First-principles data

Crystal; Symmetry; System; Functional; Remark; Substitutional energy [eV]
ordered In0.625Al0.375N; Pm; O_N (site 1 of 6), 1 in 16; PBEsol; -; -2.12
strontium zirconium lead oxide (Sr2ZrPbO6); P21/c; Ta_Zr, 1 in 4; MACE-MPA-0 (machine-learned potential); -; -0.16
ZrTi3V8; P3m1; Hf substituting for Ti (next to 1 Ti, 12 V and 3 Zr), 1 in 9; PBEsol; -; -0.24
Mg2Ge2PAs3; C2; Sn_Ge, 1 in 8; r2SCAN+D3(BJ)-ATM+SOC; doubtful: it includes the strain energy of another functional's geometry; -0.09
CdHgZn2Se4; Pmm2; In substituting for Hg, 1 in 4; HSE06; doubtful: it includes the strain energy of another functional's geometry; 0.34
cesium cadmium bromide (Cs3CdBr5); I4/mcm; Ga_Cd, 1 in 4; HSE06; -; 1.36
barium ruthenium nitride (Ba2RuN2); I4/mmm; La_Ba, 1 in 10; LDA; doubtful: it includes the strain energy of another functional's geometry; -0.90
Sr2MgAu4In3 intermetallic; C222; Cd_Au (site 1 of 3), 1 in 12; mBEEF; doubtful: it includes the strain energy of another functional's geometry; 0.57
niobium iridium palladium silicide (Nb4IrPd3Si4); Pm; Ga_Si (site 4 of 4), 1 in 8; optB88-vdW; doubtful: it includes the strain energy of another functional's geometry; 0.65
Ba3Si2As4; C2/c; P_As (next to 2 Si), 1 in 16; r2SCAN; -; -0.03
Sb3Te2; R-3m; Se_Te, 1 in 26; PET-OMAD-S (machine-learned potential); doubtful: it relaxed to a cell whose proportions differ from the given one's by over 8%; -0.15
InGa4P4As; Cm; Sn_Ga (site 3 of 4), 1 in 12; r2SCAN; -; 2.02
Cu3AsS4; I-42m; Ga substituting for As, 1 in 5; SOGGA; doubtful: it includes the strain energy of another functional's geometry; -1.64
Hf2NbTi2C5; R-3m; Ag substituting for Ti, 1 in 8; PET-OMAD-S (machine-learned potential); -; 7.08
cobalt hafnium silicide (Co2HfSi2); I4/mmm; Zn_Co, 1 in 10; r2SCAN; -; 1.63
Rb2PtBr2I4; I4/mmm; Cl substituting for Br, 1 in 8; SevenNet-0 (machine-learned potential); -; -0.25
Mg3Zn3S2Te4; P1; Bi_Mg (next to 2 S and 2 Te), 1 in 9; AM05; doubtful: it includes the strain energy of another functional's geometry; 2.95
HfPd6Ag intermetallic; P4/mmm; Au_Pd (next to 4 Ag and 8 Pd), 1 in 24; r2SCAN+SOC; -; -0.30
BaPdP; P213; B substituting for P, 1 in 16; vdW-DF-C09; doubtful: it includes the strain energy of another functional's geometry; 2.21
theta-tantalum(III) nitride; -; Lu_Ta, 1 in 18; r2SCAN; -; 1.09
A15 V3Al; -; Ir_Al, 1 in 8; PET-OMat-S (machine-learned potential); -; -2.03
1T-TiS2; P-3m1; F substituting for S, 1 in 18; LDA; -; -2.46
vanadium nickel phosphide (VNiP); P-62m; Cu_Ni, 1 in 9; PBEsol; -; 1.15
barium calcium zinc selenide (BaCaZnSe3); Cmcm; La_Ca, 1 in 6; PBEsol; -; 0.35